Simulation summary

CrF3 in R-3c, neutral Cr interstitial, 32-atom cell, Cr-rich by BLYP (remark: doubtful: it includes the strain energy of another functional's geometry) → formation energy E_f 2.89 eV
CuPt-ordered Ga2PAs, As_i⁰ defect, 28-atom supercell, referenced to the pure elements by DFT (PBEsol) (remark: doubtful: it includes the strain energy of another functional's geometry) → formation energy E_f 3.05 eV
W2S3Se in P3m1, #156, Se_S⁰ defect (site 2 of 3), 24-atom supercell, referenced to the pure elements by PET-OMAD-S+D3(BJ) (machine-learned potential) → formation energy E_f 0.69 eV
CdHfO3 in Cm, #8, V_O⁰ defect (site 3 of 6), 30-atom supercell, referenced to the pure elements by DFT (PBE) → formation energy E_f 4.09 eV
TiZrN2 in R-3m, #166, V_Ti⁰ defect, 28-atom supercell, referenced to the pure elements by MACE-MPA-0 (machine-learned potential) → formation energy E_f 3.29 eV
1T-PtSe2 in P-3m1, neutral Se-on-Pt antisite, 27-atom cell, Pt-rich by SevenNet-0 (machine-learned potential) (remark: doubtful: it includes the strain energy of another functional's geometry) → formation energy E_f 2.48 eV
ZrSi2 in Cmcm, neutral Si vacancy (next to 2 Si and 6 Zr), 30-atom cell, Si-rich by PET-OMAD-S (machine-learned potential) → formation energy E_f 1.28 eV
α-CsHF2 in I4/mcm, #140, Cu_i⁰ defect, 32-atom supercell, referenced to the pure elements by DFT (r2SCAN) (remark: doubtful: it includes the strain energy of another functional's geometry) → formation energy E_f 2.78 eV